DFT results

Sn3WO6 in #15 by HSE06 with spin-orbit coupling where it matters, at 300 K → density-of-states mass of the electrons in HSE06 1.63 mₑ